DFT results

At the MACE-MPA-0 (machine-learned potential) level, orthorhombic SiCO4 (space group C222_1, #20) shows a bulk modulus of 54 GPa.